Task: estimate the rev-vdW-DF2 result for the elementary step (CH₃)₃CNH₂* → CH₃C(CH₂)(CH₃)NH₂* + H* on EtCp-covered Rh(111) (1.9 EtCp nm⁻²) (1.57 nm² cell) (remark: this method missed its lab check on clean surfaces' barriers; any barrier to entering the layer is left out).
Answer: energy of the transition state relative to the gas-phase reactant -0.31 eV

Q: What does RPBE give for fcc Au with Sn in place of Au at its Σ7 (321)[1̄11] symmetric tilt grain boundary (one Sn atom per 0.32 nm² of boundary, pulled along its normal at 0 K with the lateral lattice held, 44-site bicrystal 5.1 Å across at its narrowest with boundaries 12 Å apart, strain counted from the clean bicrystal's length, tension positive)?
A: The normal stress (at 0% strain) is -1.4 GPa, the normal stress (at 3% strain) is 2.2 GPa, the normal stress (at 6% strain) is 4.2 GPa, the normal stress (at 9% strain) is 5.5 GPa, the normal stress (at 9.75% strain) is 5.0 GPa and the normal stress (at 10.5% strain) is 5.1 GPa.

Task: estimate the transition-state theory on HSE06-D3(BJ)//r²SCAN+rVV10 with a ωB97M-V cluster correction result for the etch step (*N)2(*NH)SiF + HF(g) + MeOH(g) → (*N)2SiF2···*NH2 + CH3OH(g) (HF adding across the Si-N back bond (to *NH), with MeOH as the proton's relay) on β-Si₃N₄(0001) slab capped with 6.0 NH₂/nm² and 6.0 NH/nm² (1.50 nm² cell) (remark: r2SCAN+rVV10 missed its lab check on barriers; a higher saddle may lie on the way; the products lie above the transition state).
Answer: log10 of the rate constant of crossing the barrier in s⁻¹ (from the adsorbed state, 25 °C) -12.6, log10 of the rate constant of crossing the barrier in s⁻¹ (from the adsorbed state, 250 °C) -2.1 and log10 of the rate constant of crossing the barrier in s⁻¹ (from the adsorbed state, 600 °C) 3.5

Task: estimate the r²SCAN+rVV10 on rescaled PBEsol geometries result for atomic H_ads on the (111) face of cubic Co (Fm3̄m, no. 225) (unreconstructed, with the B step (close-packed, with a triangular microfacet), on the vicinal (332) surface with terraces 11.3 Å wide, one H per 7.3 Å of step, with H at the step, in an hcp hollow, bonded to 2 Co of the terrace and 1 Co of the step's edge) (remark: not checked against measurements).
Answer: energy relative to its best terrace site 0.07 eV